DFT results

- Mo(NH)(OH)* dissociation to MoO(NH)* and H* on the Mo/N termination of β-Mo2N(001): harmonic transition-state theory on rev-vdW-DF2 (remark: this method missed its lab check on barriers) log10(k1/s⁻¹), forward step, T = 200 °C 4.4, log10(k1/s⁻¹), forward step, T = 300 °C 5.9, log10(k1/s⁻¹), forward step, T = 400 °C 6.9, log10(k_rev/s⁻¹) at 300 °C, per site at unit coverages -0.6
- surface dissociation step SiH2I* + * → SiHI* + H* on Co/Si-terminated CoSi(100): harmonic transition-state theory on r²SCAN+rVV10//rev-vdW-DF2 (remark: the same calculation in rev-vdW-DF2 missed its lab check on barriers; the slab's lower magnetic state isn't used) log10(k1/s⁻¹), forward step, T = 200 °C 10.6, log10(k1/s⁻¹), forward step, T = 300 °C 11.1, log10(k1/s⁻¹), forward step, T = 400 °C 11.4
- the reaction Ta(N(CH3)2)2* → Ta(CH3NCH2)(N(CH3)2)* + H* on Al-terminated Al3Ta(110): harmonic transition-state theory on rev-vdW-DF2 (remark: this method missed its lab check on barriers; the barrier may be too low, as DFT didn't follow the whole path) log10(k1/s⁻¹), forward step, T = 200 °C 10.6, log10(k1/s⁻¹), forward step, T = 300 °C 10.9, log10(k1/s⁻¹), forward step, T = 400 °C 11.1, log10(k_rev/s⁻¹) at 300 °C, per site at unit coverages 10.0
- reaction CHCHCO* + O* → CCHCO* + OH* on the Rh(111) surface: harmonic transition-state theory on rev-vdW-DF2 (remark: this method missed its lab check on barriers) common logarithm of the rate constant of the forward reaction in s⁻¹ per site, at 200 °C and unit coverages 0.2, common logarithm of the rate constant of the forward reaction in s⁻¹ per site, at 300 °C and unit coverages 2.5, common logarithm of the rate constant of the forward reaction in s⁻¹ per site, at 400 °C and unit coverages 4.1, log10(k_rev/s⁻¹) at 300 °C, per site at unit coverages 4.3
- dissociation of adsorbed H2 into 2 H adatoms on Mo(110) at a Cp coverage of 1.7 nm⁻², 1.75 nm² cell: harmonic transition-state theory on RPBE//rev-vdW-DF2 log10(k1/s⁻¹), forward step, T = 200 °C 12.8, log10(k1/s⁻¹), forward step, T = 300 °C 12.9, log10(k1/s⁻¹), forward step, T = 400 °C 12.9, log10(k_rev/s⁻¹) at 300 °C, per site at unit coverages 6.8, log10 of the reactive uptake coefficient at 300 °C, excluding site blocking by the layer -0.4
- RuOF* → RuO* + F* on Ru(0001) already carrying 5.9 × 10¹⁴ I adatoms/cm², 1.02 nm² cell: harmonic transition-state theory on r²SCAN+rVV10//rev-vdW-DF2 (remark: the same calculation in rev-vdW-DF2 missed its lab check on clean surfaces' barriers; the barrier may be too low, as DFT didn't follow the whole path) log10(k1/s⁻¹), forward step, T = 200 °C 4.1, log10(k1/s⁻¹), forward step, T = 300 °C 5.5, log10(k1/s⁻¹), forward step, T = 400 °C 6.4, log10(k_rev/s⁻¹) at 300 °C, per site at unit coverages 1.9
- reaction SiC* → C* + Si* on Si-terminated NbSi2(10-12): harmonic transition-state theory on RPBE//rev-vdW-DF2 log10(k1/s⁻¹), forward step, T = 200 °C -0.3, log10(k1/s⁻¹), forward step, T = 300 °C 2.1, log10(k1/s⁻¹), forward step, T = 400 °C 3.7, log10(k_rev/s⁻¹) at 300 °C, per site at unit coverages 9.2
- surface reaction RhCl(CO)2* + AlCl2* ⟶ Rh(CO)2* + AlCl3* on the Al/Rh-terminated RhAl(110) slab: harmonic transition-state theory on r²SCAN+rVV10//rev-vdW-DF2 (remark: the same calculation in rev-vdW-DF2 missed its lab check on barriers; close to its periodic image, so may depend on the cell's size; the saddle is only one stage's, and another may be higher; DFT didn't follow the whole path) common logarithm of the rate constant of the forward reaction in s⁻¹ per site, at 200 °C and unit coverages 12.5, common logarithm of the rate constant of the forward reaction in s⁻¹ per site, at 300 °C and unit coverages 12.4, common logarithm of the rate constant of the forward reaction in s⁻¹ per site, at 400 °C and unit coverages 12.3, log10(k_rev/s⁻¹) at 300 °C, per site at unit coverages 7.2
- splitting of an adsorbed N2 molecule into 2 N adatoms on Cu(111): harmonic transition-state theory on rev-vdW-DF2 (remark: this method missed its lab check on barriers) log10(k1/s⁻¹), forward step, T = 200 °C -30.7, log10(k1/s⁻¹), forward step, T = 300 °C -23.7, log10(k1/s⁻¹), forward step, T = 400 °C -18.9, log10(k_rev/s⁻¹) at 300 °C, per site at unit coverages 3.3, log10 of the fraction of gas-phase collisions with the surface that lead to reaction at 300 °C -36.2
- elementary step SiF3* + * → SiF2* + F* on NiSi2(111) with Si termination: harmonic transition-state theory on optB88-vdW//rev-vdW-DF2 (remark: the same calculation in rev-vdW-DF2 missed its lab check on barriers) log10(k1/s⁻¹), forward step, T = 200 °C 0.9, log10(k1/s⁻¹), forward step, T = 300 °C 2.9, log10(k1/s⁻¹), forward step, T = 400 °C 4.3, log10(k_rev/s⁻¹) at 300 °C, per site at unit coverages 6.0
- reaction Ru(acac)2(CO)2* → Ru(acac)2(CO)* + CO* on Al-terminated RuAl(100) precovered with 1.9 acac per nm², 1.61 nm² cell, acac: acetylacetonate: harmonic transition-state theory on r²SCAN+rVV10//rev-vdW-DF2 (remark: the same calculation in rev-vdW-DF2 missed its lab check on clean surfaces' barriers; the barrier may be too high, as the path starts above the reactants' lowest state; the saddle has no imaginary mode on a rigid slab; may be too fast, as any rise to the separated fragments isn't counted) log10(k1/s⁻¹), forward step, T = 200 °C -2.9, log10(k1/s⁻¹), forward step, T = 300 °C -0.2, log10(k1/s⁻¹), forward step, T = 400 °C 1.8
- the reaction MoCl5* + H* → MoCl4* + HCl* on Si-terminated tetragonal MoSi2(112) precovered with 7.3 H per nm², 1.24 nm² cell: harmonic transition-state theory on RPBE//rev-vdW-DF2 (remark: the layer rearranges into a higher form than its reference, and a lower one may exist; it may split as it lands; the surface itself rearranges; the barrier may be too low, as DFT didn't follow the whole path; DFT didn't follow the whole path; may be too fast, as any rise to the separated fragments isn't counted) common logarithm of the rate constant of the forward reaction in s⁻¹ per site, at 200 °C and unit coverages -8.6, common logarithm of the rate constant of the forward reaction in s⁻¹ per site, at 300 °C and unit coverages -4.8, common logarithm of the rate constant of the forward reaction in s⁻¹ per site, at 400 °C and unit coverages -2.2
- Hf(CH2)* → Hf* + CH2* on the Hf/N-terminated HfN(100) surface: harmonic transition-state theory on rev-vdW-DF2 (remark: this method missed its lab check on barriers; the program warned about an electronic state) log10(k1/s⁻¹), forward step, T = 200 °C -9.2, log10(k1/s⁻¹), forward step, T = 300 °C -5.4, log10(k1/s⁻¹), forward step, T = 400 °C -2.7, log10(k_rev/s⁻¹) at 300 °C, per site at unit coverages 8.7
- reaction (Cp)* → cyclo[CCHCHCHCH]* + H* on Ru/Si-terminated CsCl-type RuSi(110): harmonic transition-state theory on optB88-vdW//rev-vdW-DF2 (remark: the same calculation in rev-vdW-DF2 missed its lab check on barriers; the barrier may be too low, as DFT didn't follow the whole path) log10(k1/s⁻¹), forward step, T = 200 °C 3.1, log10(k1/s⁻¹), forward step, T = 300 °C 5.0, log10(k1/s⁻¹), forward step, T = 400 °C 6.4, log10(k_rev/s⁻¹) at 300 °C, per site at unit coverages 5.8
- reaction TiBr* → Ti* + Br* on Si-terminated TiSi(210) (axes b < c < a): harmonic transition-state theory on rev-vdW-DF2 (remark: this method missed its lab check on barriers) log10(k1/s⁻¹), forward step, T = 200 °C 1.0, log10(k1/s⁻¹), forward step, T = 300 °C 3.0, log10(k1/s⁻¹), forward step, T = 400 °C 4.4, log10(k_rev/s⁻¹) at 300 °C, per site at unit coverages 11.9
- the reaction SiCl2CH3* → CH3* + SiCl2* on Si-terminated IrSi(011) (axes b < a < c): harmonic transition-state theory on RPBE//rev-vdW-DF2 log10(k1/s⁻¹), forward step, T = 200 °C 2.9, log10(k1/s⁻¹), forward step, T = 300 °C 4.6, log10(k1/s⁻¹), forward step, T = 400 °C 5.8, log10(k_rev/s⁻¹) at 300 °C, per site at unit coverages 0.0
- surface dissociation step SiH3Cl* + * → SiH3* + Cl* on Co/Si-terminated CoSi2(110): harmonic transition-state theory on RPBE//rev-vdW-DF2 (remark: it probably has a faster way to split; the reactant is unbound in this method, so this means little) log10(k1/s⁻¹), forward step, T = 200 °C 6.0, log10(k1/s⁻¹), forward step, T = 300 °C 7.2, log10(k1/s⁻¹), forward step, T = 400 °C 8.0
- reaction N2* → 2 N* on Al-terminated θ-CuAl2(001): harmonic transition-state theory on optB88-vdW//rev-vdW-DF2 (remark: the same calculation in rev-vdW-DF2 missed its lab check on barriers; the surface itself rearranges) log10(k1/s⁻¹), forward step, T = 200 °C 5.8, log10(k1/s⁻¹), forward step, T = 300 °C 7.1, log10(k1/s⁻¹), forward step, T = 400 °C 8.0
- surface reaction SiCl3I* → SiCl2I* + Cl* on the Si-terminated MnP-type RhSi(011) surface (axes b < a < c): harmonic transition-state theory on optB88-vdW//rev-vdW-DF2 (remark: the same calculation in rev-vdW-DF2 missed its lab check on barriers; further bonds break past the saddle) log10(k1/s⁻¹), forward step, T = 200 °C 9.9, log10(k1/s⁻¹), forward step, T = 300 °C 10.4, log10(k1/s⁻¹), forward step, T = 400 °C 10.8, log10(k_rev/s⁻¹) at 300 °C, per site at unit coverages -2.3, log10 of the fraction of gas-phase collisions with the surface that lead to reaction at 300 °C -0.3
- reaction O2* → 2 O* on Ni-terminated δ-Ni2Si(100) (axes b < a < c): harmonic transition-state theory on rev-vdW-DF2 (remark: this method missed its lab check on barriers; it probably has a faster way to split) log10(k1/s⁻¹), forward step, T = 200 °C 12.1, log10(k1/s⁻¹), forward step, T = 300 °C 12.3, log10(k1/s⁻¹), forward step, T = 400 °C 12.4, log10(k_rev/s⁻¹) at 300 °C, per site at unit coverages -18.6, log10 of the fraction of gas-phase collisions with the surface that lead to reaction at 300 °C 0.0
- surface dissociation step CH3C(O)CHCCH* + * → CH3CCHCCH* + O* on Al/Ir-terminated IrAl(110): harmonic transition-state theory on r²SCAN+rVV10//rev-vdW-DF2 (remark: the same calculation in rev-vdW-DF2 missed its lab check on barriers) log10(k1/s⁻¹), forward step, T = 200 °C 1.3, log10(k1/s⁻¹), forward step, T = 300 °C 3.2, log10(k1/s⁻¹), forward step, T = 400 °C 4.6, log10(k_rev/s⁻¹) at 300 °C, per site at unit coverages 2.9
- reaction Ti(C6H6)* → Ti(cyclo[CCHCHCHCHCH])* + H* on Al-terminated γ-TiAl(110): harmonic transition-state theory on optB88-vdW//rev-vdW-DF2 (remark: the same calculation in rev-vdW-DF2 missed its lab check on barriers) log10(k1/s⁻¹), forward step, T = 200 °C -5.5, log10(k1/s⁻¹), forward step, T = 300 °C -2.4, log10(k1/s⁻¹), forward step, T = 400 °C -0.1, log10(k_rev/s⁻¹) at 300 °C, per site at unit coverages 0.6
- the reaction Ir(MeCp)(chd)* → Ir(cyclo[CH2CHCHCHCHCH])(MeCp)* + H* on Ir(111) precovered with 5.0 O per nm², 1.61 nm² cell, chd: 1,3-cyclohexadiene: harmonic transition-state theory on r²SCAN+rVV10//rev-vdW-DF2 (remark: the same calculation in rev-vdW-DF2 missed its lab check on clean surfaces' barriers; may be too fast, as any rise to the separated fragments isn't counted) log10(k1/s⁻¹), forward step, T = 200 °C 8.8, log10(k1/s⁻¹), forward step, T = 300 °C 9.6, log10(k1/s⁻¹), forward step, T = 400 °C 10.2
- reaction CH* → C* + H* on Ni/Si-terminated NiSi(111) precovered with 7.8 Si per nm², 1.16 nm² cell: harmonic transition-state theory on r²SCAN+rVV10//rev-vdW-DF2 (remark: the same calculation in rev-vdW-DF2 missed its lab check on clean surfaces' barriers; the surface itself rearranges) log10(k1/s⁻¹), forward step, T = 200 °C -6.8, log10(k1/s⁻¹), forward step, T = 300 °C -3.2, log10(k1/s⁻¹), forward step, T = 400 °C -0.8, log10(k_rev/s⁻¹) at 300 °C, per site at unit coverages 0.0